Relaxed structures from a DFT study of these cases:
- the reaction Al(CH3CN)* + CH3CN(g) → Al(CH3CN)2* at a top Al atom (originally bonded to 3 F and 3 O) on fluorinated α-Al2O3(0001), with 10.2 F per nm²
- the reaction Al(CH3CN)2* + 3 F* → Al vacancy + AlF3(CH3CN)2(g) at a top Al atom (originally bonded to 3 F and 3 O) on fluorinated α-Al2O3(0001), with 10.2 F per nm²
- the reaction Al* + 3 F* → Al vacancy + AlF3(g) at a top Al atom (originally bonded to 3 F and 3 O) on fluorinated α-Al2O3(0001), with 10.2 F per nm²
- the reaction Al* + 3 F* + 2 CH3CN(g) → Al vacancy + AlF3(CH3CN)2(g) at a top Al atom (originally bonded to 3 F and 3 O) on fluorinated α-Al2O3(0001), with 10.2 F per nm²
- a top Al atom (originally bonded to 3 F and 3 O) carrying 1 CH3CN on fluorinated α-Al2O3(0001), with 10.2 F per nm²
- a top Al atom (originally bonded to 3 F and 3 O) carrying 2 CH3CN on fluorinated α-Al2O3(0001), with 10.2 F per nm²

They can include metastable forms and reference structures, such as a clean host or a free molecule. Learned potentials proposed many of the starting structures, and made any amorphous part.

A slab (Al56C4F28H6N2O70), relaxed in r2SCAN+rVV10 with the first 42 atoms held:
166
Lattice="12.5758 0 0 -6.2879 10.891 0 0 0 30" pbc="T T F"
F 8.126 1.446 6.001
F 3.639 3.002 6.001
F -0.848 4.56 6
F 7.23 6.113 6.001
F 2.74 7.672 6
F -1.755 9.225 6
F 6.331 10.783 6
Al 0.031 0.167 7.603
Al 8.114 1.724 7.604
Al 3.624 3.28 7.603
Al -0.867 4.836 7.604
Al 7.217 6.391 7.604
Al 2.726 7.947 7.604
Al -1.766 9.503 7.603
F 8.436 0.029 8.319
F 3.944 1.584 8.319
F -0.547 3.14 8.318
F 7.538 4.697 8.318
F 3.046 6.253 8.318
F -1.445 7.808 8.318
F 6.639 9.364 8.318
O 11.106 0.622 8.385
O 1.325 1.072 8.357
O 6.614 2.178 8.385
O 9.409 2.628 8.357
O 2.123 3.734 8.385
O 4.918 4.184 8.357
O -2.368 5.29 8.385
O 0.427 5.74 8.357
O 5.716 6.846 8.385
O -4.065 7.295 8.357
O 1.225 8.402 8.385
O 4.02 8.852 8.357
O -3.267 9.957 8.384
O -0.472 10.407 8.357
Al 5.508 1.033 9.221
Al 1.017 2.589 9.221
Al 9.102 4.145 9.221
Al 4.61 5.701 9.221
Al 0.118 7.257 9.221
Al -4.372 8.813 9.221
Al 3.712 10.369 9.221
Al 2.666 0.471 9.543
Al 10.744 2.024 9.544
Al 6.254 3.579 9.545
Al 1.765 5.137 9.54
Al -2.727 6.693 9.542
Al 5.358 8.25 9.541
Al 0.864 9.806 9.543
O 4.287 0.11 10.466
O 6.815 0.523 10.485
O 9.607 0.899 10.471
O -0.203 1.665 10.47
O 2.32 2.084 10.487
O 5.118 2.456 10.464
O 7.882 3.223 10.469
O 10.406 3.635 10.487
O 0.627 4.011 10.466
O 3.388 4.783 10.461
O 5.917 5.199 10.485
O 8.712 5.567 10.469
O -1.102 6.33 10.467
O 1.423 6.746 10.488
O 4.221 7.127 10.468
O 6.985 7.89 10.47
O -3.068 8.306 10.489
O -0.271 8.674 10.463
O 2.494 9.444 10.47
O 5.017 9.86 10.489
O -4.761 10.235 10.467
Al 0.018 0.01 11.292
Al 8.091 1.566 11.308
Al 3.61 3.127 11.297
Al -0.885 4.673 11.287
Al 7.203 6.231 11.293
Al 2.708 7.789 11.293
Al -1.779 9.347 11.298
Al 5.372 1.028 11.833
Al 0.893 2.581 11.82
Al 8.953 4.136 11.827
Al 4.482 5.703 11.812
Al -0.016 7.254 11.816
Al -4.499 8.813 11.818
Al 3.572 10.366 11.821
O 11.149 0.51 12.632
O 3.862 1.703 12.638
O 6.664 2.067 12.619
O 2.17 3.626 12.63
O 4.689 4.066 12.629
O -2.33 5.178 12.631
O 0.201 5.592 12.648
O 5.76 6.747 12.632
O -1.528 7.914 12.643
O 1.278 8.289 12.622
O -3.22 9.849 12.635
O -0.698 10.25 12.631
O 8.354 0.131 12.665
O 1.104 0.928 12.659
O 9.183 2.482 12.653
O -0.624 3.247 12.654
O 7.446 4.804 12.665
O 2.974 6.366 12.652
O 8.289 7.151 12.653
O 3.8 8.708 12.659
O 6.564 9.477 12.651
Al 2.773 0.575 13.602
Al 10.796 2.124 13.559
Al 6.281 3.662 13.617
Al 1.837 5.232 13.559
Al -2.654 6.801 13.566
Al 5.431 8.355 13.568
Al 0.915 9.895 13.582
Al 12.468 0.008 13.88
Al 7.903 1.536 13.913
Al 3.512 3.109 13.897
Al -1.018 4.674 13.878
Al 7.069 6.233 13.882
Al 2.575 7.777 13.885
Al -1.907 9.356 13.901
O 6.817 0.377 14.73
O 2.361 1.985 14.726
F 5.074 2.695 14.722
O 10.461 3.528 14.736
O 1.469 6.632 14.722
O -3.015 8.195 14.736
O 5.068 9.756 14.736
F 9.509 1.009 14.829
O -0.448 1.512 14.766
O 7.664 3.078 14.758
F 0.533 4.121 14.827
O 3.15 4.629 14.761
O 5.97 5.119 14.752
F 8.628 5.68 14.836
O -1.331 6.181 14.761
O 6.767 7.753 14.76
F -0.324 8.73 14.755
O 2.271 9.281 14.774
F -4.848 10.353 14.827
O -2.194 10.867 14.764
F 4.131 7.224 14.854
Al 0.854 2.431 15.461
Al 8.952 3.99 15.47
Al 4.451 5.527 15.489
Al -0.03 7.081 15.511
Al -4.512 8.663 15.501
Al 3.557 10.213 15.48
Al 5.432 0.5 15.913
F -0.823 10.053 16.923
N 4.221 1.641 17.033
N 6.83 1.427 17.149
F 0.849 2.634 17.098
F 8.954 4.15 17.11
F 4.397 5.618 17.135
F 0.026 7.11 17.144
F -4.568 8.896 17.121
F 3.557 10.478 17.107
C 3.745 2.309 17.836
C 7.629 1.573 17.962
H 3.442 4.2 18.595
H 9.392 0.974 18.838
C 3.191 3.166 18.844
H 9.078 2.732 18.866
H 2.109 3.047 18.858
C 8.632 1.744 18.976
H 3.617 2.905 19.813
H 8.179 1.644 19.962

A slab (Al56C4F28H6N2O70), relaxed in r2SCAN+rVV10 with the first 42 atoms held:
166
Lattice="12.5758 0 0 -6.2879 10.891 0 0 0 30" pbc="T T F"
F 8.126 1.446 6.001
F 3.639 3.002 6.001
F -0.848 4.56 6
F 7.23 6.113 6.001
F 2.74 7.672 6
F -1.755 9.225 6
F 6.331 10.783 6
Al 0.031 0.167 7.603
Al 8.114 1.724 7.604
Al 3.624 3.28 7.603
Al -0.867 4.836 7.604
Al 7.217 6.391 7.604
Al 2.726 7.947 7.604
Al -1.766 9.503 7.603
F 8.436 0.029 8.319
F 3.944 1.584 8.319
F -0.547 3.14 8.318
F 7.538 4.697 8.318
F 3.046 6.253 8.318
F -1.445 7.808 8.318
F 6.639 9.364 8.318
O 11.106 0.622 8.385
O 1.325 1.072 8.357
O 6.614 2.178 8.385
O 9.409 2.628 8.357
O 2.123 3.734 8.385
O 4.918 4.184 8.357
O -2.368 5.29 8.385
O 0.427 5.74 8.357
O 5.716 6.846 8.385
O -4.065 7.295 8.357
O 1.225 8.402 8.385
O 4.02 8.852 8.357
O -3.267 9.957 8.384
O -0.472 10.407 8.357
Al 5.508 1.033 9.221
Al 1.017 2.589 9.221
Al 9.102 4.145 9.221
Al 4.61 5.701 9.221
Al 0.118 7.257 9.221
Al -4.372 8.813 9.221
Al 3.712 10.369 9.221
Al 2.665 0.472 9.542
Al 10.744 2.024 9.545
Al 6.255 3.579 9.544
Al 1.765 5.137 9.54
Al -2.727 6.693 9.541
Al 5.358 8.25 9.541
Al 0.866 9.807 9.543
O 4.288 0.109 10.465
O 6.815 0.524 10.487
O 9.607 0.898 10.473
O -0.203 1.665 10.47
O 2.32 2.084 10.488
O 5.119 2.456 10.464
O 7.882 3.223 10.469
O 10.406 3.635 10.486
O 0.627 4.011 10.466
O 3.388 4.782 10.462
O 5.916 5.198 10.484
O 8.712 5.567 10.469
O -1.101 6.33 10.467
O 1.423 6.748 10.49
O 4.22 7.127 10.468
O 6.985 7.889 10.47
O -3.068 8.305 10.487
O -0.269 8.675 10.462
O 2.494 9.445 10.471
O 5.018 9.86 10.489
O -4.762 10.235 10.466
Al 0.017 0.011 11.291
Al 8.092 1.566 11.312
Al 3.612 3.126 11.298
Al -0.885 4.673 11.286
Al 7.202 6.23 11.292
Al 2.707 7.791 11.296
Al -1.777 9.346 11.29
Al 5.376 1.027 11.833
Al 0.894 2.582 11.821
Al 8.953 4.135 11.825
Al 4.479 5.703 11.812
Al -0.011 7.255 11.817
Al -4.499 8.812 11.816
Al 3.57 10.368 11.823
O 11.151 0.511 12.63
O 3.863 1.703 12.635
O 6.663 2.068 12.623
O 2.169 3.629 12.633
O 4.688 4.065 12.631
O -2.328 5.176 12.629
O 0.202 5.594 12.649
O 5.759 6.747 12.632
O -1.528 7.912 12.638
O 1.278 8.293 12.627
O -3.22 9.846 12.63
O -0.692 10.251 12.631
O 8.352 0.134 12.668
O 1.106 0.926 12.657
O 9.185 2.484 12.653
O -0.624 3.247 12.654
O 7.445 4.804 12.661
O 2.974 6.368 12.654
O 8.289 7.152 12.652
O 3.8 8.71 12.66
O 6.567 9.475 12.655
Al 2.775 0.575 13.591
Al 10.797 2.122 13.564
Al 6.279 3.659 13.615
Al 1.837 5.238 13.563
Al -2.654 6.795 13.563
Al 5.428 8.356 13.569
Al 0.917 9.905 13.602
Al 12.466 0.01 13.88
Al 7.906 1.539 13.92
Al 3.505 3.113 13.899
Al -1.013 4.674 13.876
Al 7.068 6.228 13.876
Al 2.574 7.784 13.89
Al -1.901 9.345 13.882
O 2.363 1.98 14.723
F 5.047 2.687 14.735
O 10.469 3.53 14.739
O 5.973 5.112 14.749
O 1.469 6.637 14.728
O -3.012 8.194 14.732
O 5.07 9.757 14.736
O -2.187 10.851 14.746
O 6.822 0.397 14.754
F 9.519 1.014 14.822
O -0.439 1.516 14.765
O 7.669 3.085 14.754
F 0.537 4.125 14.829
O 3.15 4.636 14.765
F 8.633 5.684 14.824
O -1.33 6.182 14.756
O 6.765 7.745 14.764
F -0.328 8.731 14.752
O 2.276 9.288 14.778
F -4.846 10.35 14.835
F 4.132 7.224 14.856
Al 0.861 2.437 15.466
Al 8.96 3.993 15.464
Al 4.455 5.526 15.492
Al -0.032 7.083 15.513
Al -4.512 8.662 15.481
Al 3.562 10.218 15.498
Al 5.396 0.502 15.912
F -0.592 10.091 16.925
N 6.232 1.93 17.04
F 0.854 2.618 17.103
F 8.904 4.194 17.099
F 4.521 5.62 17.137
F -0.022 7.118 17.146
F -4.546 8.905 17.11
F 3.602 10.479 17.116
N 3.789 1 17.152
C 6.44 2.735 17.83
C 3.004 0.806 17.967
H 6.331 4.71 18.415
C 6.642 3.748 18.827
H -4.668 10.428 18.809
H 1.223 1.275 18.908
C 2.021 0.537 18.982
H 7.696 3.792 19.096
H 6.029 3.517 19.699
H 2.486 0.581 19.966

A slab (Al56C4F28H6N2O70), relaxed in r2SCAN+rVV10 with the first 42 atoms held:
166
Lattice="12.5758 0 0 -6.2879 10.891 0 0 0 30" pbc="T T F"
F 8.126 1.446 6.001
F 3.639 3.002 6.001
F -0.848 4.56 6
F 7.23 6.113 6.001
F 2.74 7.672 6
F -1.755 9.225 6
F 6.331 10.783 6
Al 0.031 0.167 7.603
Al 8.114 1.724 7.604
Al 3.624 3.28 7.603
Al -0.867 4.836 7.604
Al 7.217 6.391 7.604
Al 2.726 7.947 7.604
Al -1.766 9.503 7.603
F 8.436 0.029 8.319
F 3.944 1.584 8.319
F -0.547 3.14 8.318
F 7.538 4.697 8.318
F 3.046 6.253 8.318
F -1.445 7.808 8.318
F 6.639 9.364 8.318
O 11.106 0.622 8.385
O 1.325 1.072 8.357
O 6.614 2.178 8.385
O 9.409 2.628 8.357
O 2.123 3.734 8.385
O 4.918 4.184 8.357
O -2.368 5.29 8.385
O 0.427 5.74 8.357
O 5.716 6.846 8.385
O -4.065 7.295 8.357
O 1.225 8.402 8.385
O 4.02 8.852 8.357
O -3.267 9.957 8.384
O -0.472 10.407 8.357
Al 5.508 1.033 9.221
Al 1.017 2.589 9.221
Al 9.102 4.145 9.221
Al 4.61 5.701 9.221
Al 0.118 7.257 9.221
Al -4.372 8.813 9.221
Al 3.712 10.369 9.221
Al 2.664 0.472 9.544
Al 10.744 2.023 9.546
Al 6.254 3.58 9.544
Al 1.766 5.136 9.541
Al -2.727 6.693 9.542
Al 5.359 8.25 9.541
Al 0.865 9.807 9.543
O 4.288 0.108 10.464
O 6.816 0.523 10.487
O 9.605 0.898 10.474
O -0.204 1.664 10.47
O 2.32 2.084 10.488
O 5.118 2.456 10.463
O 7.883 3.224 10.468
O 10.407 3.635 10.486
O 0.628 4.011 10.466
O 3.388 4.784 10.459
O 5.918 5.199 10.482
O 8.713 5.568 10.469
O -1.101 6.329 10.468
O 1.422 6.749 10.489
O 4.221 7.128 10.467
O 6.985 7.89 10.469
O -3.067 8.304 10.488
O -0.27 8.674 10.462
O 2.492 9.445 10.471
O 5.017 9.861 10.489
O -4.763 10.234 10.467
Al 0.016 0.01 11.294
Al 8.09 1.569 11.312
Al 3.612 3.128 11.304
Al -0.882 4.672 11.287
Al 7.202 6.231 11.293
Al 2.709 7.79 11.291
Al -1.779 9.346 11.29
Al 5.374 1.03 11.83
Al 0.898 2.579 11.825
Al 8.958 4.135 11.824
Al 4.48 5.703 11.811
Al -0.01 7.252 11.815
Al -4.504 8.813 11.818
Al 3.569 10.369 11.822
O 11.147 0.51 12.634
O 3.863 1.703 12.634
O 6.672 2.066 12.614
O 2.177 3.627 12.631
O 4.692 4.068 12.622
O -2.324 5.176 12.63
O 2.97 6.369 12.645
O 5.764 6.747 12.628
O -1.521 7.913 12.647
O 1.271 8.292 12.633
O -3.224 9.846 12.632
O -0.697 10.249 12.63
O 8.351 0.132 12.675
O 1.103 0.921 12.656
O 9.186 2.482 12.655
O -0.622 3.246 12.65
O 7.452 4.806 12.661
O 0.205 5.595 12.652
O 8.291 7.153 12.654
O 3.795 8.714 12.657
O 6.561 9.473 12.659
Al 2.77 0.58 13.597
Al 10.802 2.122 13.564
Al 6.285 3.668 13.603
Al 1.848 5.226 13.563
Al -2.654 6.795 13.559
Al 5.422 8.35 13.576
Al 0.908 9.906 13.59
Al 12.465 0.01 13.884
Al 7.9 1.536 13.922
Al 3.512 3.106 13.915
Al -1.008 4.663 13.875
Al 7.067 6.231 13.88
Al 2.58 7.785 13.88
Al -1.909 9.36 13.885
O 6.788 0.388 14.745
O 2.348 1.984 14.713
F 5.105 2.674 14.674
O 10.463 3.527 14.735
O 5.973 5.114 14.748
O 1.486 6.63 14.729
O -3.003 8.191 14.734
O 5.063 9.758 14.742
F 9.504 1.007 14.838
O -0.439 1.516 14.764
O 7.668 3.08 14.761
F 0.546 4.123 14.817
O 3.17 4.637 14.763
F 8.635 5.685 14.825
O -1.331 6.17 14.762
F 4.145 7.237 14.807
O 6.767 7.749 14.766
F -0.337 8.74 14.794
O 2.261 9.285 14.782
O -2.2 10.858 14.752
F -4.859 10.34 14.853
Al 0.864 2.426 15.501
Al 8.955 3.995 15.467
Al 4.464 5.534 15.511
Al -0.021 7.066 15.47
Al -4.508 8.658 15.481
Al 3.554 10.213 15.487
Al 5.355 0.71 15.875
F 4.333 1.677 16.807
F 0.753 2.659 17.118
F 8.966 4.211 17.103
F 4.459 5.839 17.121
F -0.043 7.204 17.112
F -4.432 8.809 17.12
N -1.089 10.056 17.11
F 3.534 10.464 17.117
N 6.863 1.352 17.177
C -1.482 9.321 17.898
C 7.655 1.549 17.984
H -2.621 7.678 18.405
H 9.162 2.721 18.771
C -1.976 8.411 18.89
H 9.372 0.961 18.966
C 8.654 1.781 18.992
H -1.136 7.903 19.361
H -2.562 8.965 19.624
H 8.181 1.842 19.972

A slab (Al56C4F28H6N2O70), relaxed in r2SCAN+rVV10 with the first 42 atoms held:
166
Lattice="12.5758 0 0 -6.2879 10.891 0 0 0 30" pbc="T T F"
F 8.126 1.446 6.001
F 3.639 3.002 6.001
F -0.848 4.56 6
F 7.23 6.113 6.001
F 2.74 7.672 6
F -1.755 9.225 6
F 6.331 10.783 6
Al 0.031 0.167 7.603
Al 8.114 1.724 7.604
Al 3.624 3.28 7.603
Al -0.867 4.836 7.604
Al 7.217 6.391 7.604
Al 2.726 7.947 7.604
Al -1.766 9.503 7.603
F 8.436 0.029 8.319
F 3.944 1.584 8.319
F -0.547 3.14 8.318
F 7.538 4.697 8.318
F 3.046 6.253 8.318
F -1.445 7.808 8.318
F 6.639 9.364 8.318
O 11.106 0.622 8.385
O 1.325 1.072 8.357
O 6.614 2.178 8.385
O 9.409 2.628 8.357
O 2.123 3.734 8.385
O 4.918 4.184 8.357
O -2.368 5.29 8.385
O 0.427 5.74 8.357
O 5.716 6.846 8.385
O -4.065 7.295 8.357
O 1.225 8.402 8.385
O 4.02 8.852 8.357
O -3.267 9.957 8.384
O -0.472 10.407 8.357
Al 5.508 1.033 9.221
Al 1.017 2.589 9.221
Al 9.102 4.145 9.221
Al 4.61 5.701 9.221
Al 0.118 7.257 9.221
Al -4.372 8.813 9.221
Al 3.712 10.369 9.221
Al 2.66 0.473 9.541
Al 10.747 2.027 9.545
Al 6.256 3.578 9.548
Al 1.764 5.14 9.539
Al -2.728 6.688 9.539
Al 5.357 8.251 9.54
Al 0.878 9.812 9.54
O 4.295 0.104 10.481
O 6.809 0.525 10.494
O 9.619 0.901 10.467
O -0.201 1.673 10.46
O 2.329 2.081 10.482
O 5.116 2.45 10.48
O 7.876 3.223 10.463
O 10.404 3.646 10.474
O 0.627 4.018 10.472
O 3.381 4.782 10.463
O 5.913 5.191 10.477
O 8.709 5.57 10.466
O -1.101 6.339 10.464
O 1.426 6.753 10.486
O 4.219 7.122 10.463
O 6.99 7.89 10.466
O -3.063 8.307 10.489
O -0.262 8.687 10.473
O 2.5 9.442 10.462
O 5.026 9.857 10.49
O -4.754 10.241 10.483
Al -0.003 0.023 11.324
Al 8.106 1.571 11.315
Al 3.597 3.13 11.292
Al -0.901 4.673 11.298
Al 7.194 6.223 11.286
Al 2.718 7.794 11.293
Al -1.77 9.342 11.272
Al 5.399 1.042 11.845
Al 0.841 2.622 11.821
Al 8.963 4.14 11.825
Al 4.475 5.694 11.814
Al 0.003 7.239 11.807
Al -4.496 8.797 11.805
Al 3.611 10.385 11.829
O 8.361 0.134 12.601
O 11.209 0.495 12.639
O 1.083 0.976 12.627
O 9.19 2.514 12.629
O 2.185 3.581 12.649
O 4.688 4.042 12.614
O -2.321 5.192 12.626
O 0.212 5.6 12.634
O 5.763 6.741 12.598
O 8.308 7.154 12.645
O -1.505 7.919 12.649
O 1.281 8.283 12.621
O 3.812 8.707 12.649
O -3.171 9.849 12.63
O 3.856 1.648 12.682
O 6.688 2.041 12.663
O -0.662 3.243 12.653
O 7.447 4.798 12.659
O 2.97 6.357 12.665
O 6.62 9.495 12.668
O -0.686 10.281 12.729
Al 2.61 0.542 13.398
Al 5.441 8.384 13.548
Al 1 9.897 13.522
Al 6.299 3.633 13.634
Al 1.827 5.211 13.59
Al -2.655 6.783 13.576
Al 10.765 2.057 13.713
Al 8.092 1.582 13.925
Al 3.548 3.111 13.895
Al -0.992 4.659 13.87
Al 7.062 6.214 13.854
Al 2.599 7.786 13.901
Al -1.856 9.309 13.864
Al 12.542 0.013 13.997
F 6.96 0.387 14.688
F 5.082 2.711 14.705
F 0.613 4.13 14.673
O 5.971 5.116 14.741
O 1.483 6.65 14.748
O 6.743 7.736 14.683
O -2.982 8.226 14.746
O 2.276 9.315 14.733
O 5.102 9.754 14.748
O 9.582 1.077 14.762
O -0.348 1.563 14.811
O 7.665 3.09 14.793
O 10.497 3.585 14.778
O 3.166 4.623 14.764
F 8.65 5.699 14.807
O -1.304 6.195 14.751
F -0.354 8.824 14.846
O 2.455 1.942 14.856
F 4.125 7.226 14.862
O -4.61 10.448 14.889
F -2.174 10.861 14.85
Al -4.572 8.682 15.393
Al 3.563 10.354 15.431
Al 8.976 3.99 15.49
Al 4.458 5.544 15.478
Al -0.02 7.104 15.483
Al 0.816 2.468 15.732
Al 2.842 0.617 16.104
F 1.412 1.161 16.948
F 0.579 3.504 17.008
F -4.763 8.432 17.029
N 4.103 1.771 17.066
F 8.841 4.26 17.116
F 4.469 5.6 17.129
F -0.11 7.399 17.106
F 3.52 10.316 17.086
H 6.826 3.225 17.33
N -2.823 10.14 17.323
C 4.954 2.388 17.53
C -2.592 9.281 18.048
C 6.028 3.157 18.074
H 5.668 4.165 18.291
H -3.092 7.416 18.695
H -1.346 7.791 18.74
C -2.348 8.182 18.927
H 6.417 2.676 18.972
H -2.459 8.506 19.962

A slab (Al56C4F28H6N2O70), relaxed in r2SCAN+rVV10 with the first 42 atoms held:
166
Lattice="12.5758 0 0 -6.2879 10.891 0 0 0 30" pbc="T T F"
F 8.126 1.446 6.001
F 3.639 3.002 6.001
F -0.848 4.56 6
F 7.23 6.113 6.001
F 2.74 7.672 6
F -1.755 9.225 6
F 6.331 10.783 6
Al 0.031 0.167 7.603
Al 8.114 1.724 7.604
Al 3.624 3.28 7.603
Al -0.867 4.836 7.604
Al 7.217 6.391 7.604
Al 2.726 7.947 7.604
Al -1.766 9.503 7.603
F 8.436 0.029 8.319
F 3.944 1.584 8.319
F -0.547 3.14 8.318
F 7.538 4.697 8.318
F 3.046 6.253 8.318
F -1.445 7.808 8.318
F 6.639 9.364 8.318
O 11.106 0.622 8.385
O 1.325 1.072 8.357
O 6.614 2.178 8.385
O 9.409 2.628 8.357
O 2.123 3.734 8.385
O 4.918 4.184 8.357
O -2.368 5.29 8.385
O 0.427 5.74 8.357
O 5.716 6.846 8.385
O -4.065 7.295 8.357
O 1.225 8.402 8.385
O 4.02 8.852 8.357
O -3.267 9.957 8.384
O -0.472 10.407 8.357
Al 5.508 1.033 9.221
Al 1.017 2.589 9.221
Al 9.102 4.145 9.221
Al 4.61 5.701 9.221
Al 0.118 7.257 9.221
Al -4.372 8.813 9.221
Al 3.712 10.369 9.221
Al 2.67 0.476 9.541
Al 10.748 2.029 9.54
Al 6.253 3.582 9.548
Al 1.765 5.133 9.547
Al -2.729 6.693 9.537
Al 5.358 8.247 9.539
Al 0.867 9.807 9.537
O 4.301 0.106 10.468
O 6.819 0.52 10.498
O 9.618 0.906 10.478
O -0.204 1.669 10.469
O 2.325 2.082 10.488
O 5.13 2.453 10.477
O 7.882 3.223 10.469
O 10.409 3.639 10.487
O 0.622 4.009 10.479
O 3.387 4.777 10.463
O 5.915 5.199 10.475
O 8.712 5.571 10.471
O -1.11 6.337 10.462
O 1.421 6.746 10.474
O 4.22 7.124 10.462
O 6.984 7.894 10.463
O -3.066 8.305 10.482
O -0.273 8.684 10.466
O 2.497 9.446 10.461
O 5.021 9.869 10.492
O -4.753 10.241 10.471
Al 0.03 0.021 11.291
Al 8.091 1.573 11.315
Al 3.611 3.123 11.321
Al -0.896 4.684 11.302
Al 7.187 6.231 11.297
Al 2.707 7.777 11.277
Al -1.784 9.347 11.279
Al 5.401 1.051 11.847
Al 0.894 2.606 11.837
Al 8.943 4.173 11.822
Al 4.471 5.69 11.824
Al -0.02 7.237 11.805
Al -4.499 8.803 11.81
Al 3.601 10.356 11.802
O 8.407 0.158 12.647
O 11.187 0.514 12.644
O 3.881 1.672 12.639
O 9.187 2.525 12.64
O 2.195 3.603 12.647
O 4.703 4.057 12.629
O 7.432 4.804 12.648
O 0.196 5.598 12.619
O 5.762 6.744 12.622
O 8.296 7.161 12.629
O 1.27 8.284 12.58
O 3.805 8.701 12.632
O 6.571 9.48 12.643
O -3.195 9.847 12.61
O 1.079 0.958 12.661
O 6.712 2.039 12.675
O -0.637 3.214 12.691
O -2.307 5.147 12.652
O 2.954 6.349 12.655
O -1.518 7.911 12.657
O -0.674 10.275 12.697
Al 2.709 0.555 13.511
Al 10.733 2.092 13.461
Al 0.973 9.898 13.477
Al 1.806 5.188 13.633
Al -2.677 6.774 13.602
Al 5.43 8.34 13.565
Al 6.297 3.655 13.659
Al 3.55 3.11 13.933
Al -0.957 4.669 13.911
Al 7.095 6.241 13.881
Al 2.579 7.762 13.85
Al -1.88 9.312 13.872
Al 6.193 10.857 13.908
Al 8.084 1.605 13.965
F 7.011 0.386 14.703
O 2.517 1.925 14.744
F 5.103 2.737 14.726
F 0.586 4.275 14.723
F 8.694 5.694 14.67
O 1.476 6.677 14.735
O 6.78 7.776 14.736
O -3.019 8.235 14.736
O 2.224 9.293 14.66
O 5.047 9.738 14.728
F -2.244 10.797 14.712
O 7.695 3.117 14.799
O 3.185 4.648 14.779
O 6.001 5.147 14.766
O -1.325 6.196 14.766
F 4.143 7.249 14.811
O 9.707 1.103 14.889
O 10.505 3.512 14.86
F -0.368 8.817 14.857
O -4.834 10.514 14.89
O -0.334 1.483 15.045
Al -4.54 8.78 15.442
Al 3.493 10.226 15.388
Al 4.481 5.559 15.487
Al -0.033 7.12 15.474
Al 8.859 4.025 15.732
Al 1.331 1.248 15.751
Al 10.903 2.176 16.131
F 9.421 2.73 16.918
F 8.56 5.059 16.996
F 3.282 9.921 17.011
N -0.512 3.436 17.137
F 4.338 5.778 17.119
F -0.021 7.204 17.123
F -4.596 8.912 17.1
F 1.505 1.342 17.388
N 11.294 0.898 17.539
H 2.217 4.879 17.464
C 0.332 4.044 17.624
C 11.615 0.032 18.218
C 1.415 4.778 18.202
H 1.069 5.776 18.473
H 6.645 9.392 18.585
H 4.927 9.056 18.952
C 5.722 9.802 19.01
H 1.797 4.239 19.07
H 5.884 10.107 20.044
